At the vdW-DF-C09 level, SrH2 [Pnma] (on the lattice of BaH2) shows a G_VRH of 15.22 GPa, a Young's modulus (Voigt–Reuss–Hill average) of 34.05 GPa, a ν (Hill average) of 0.118, a longitudinal sound velocity vl (polycrystalline) of 3.558 km/s and an isotropic aggregate VS of 2.341 km/s.

At the DFT-PBEsol level, InAl2N3 [I4/mmm] shows a frequency of the lowest Γ-point optical mode (negative values denote imaginary frequencies) of 162.1 cm-1.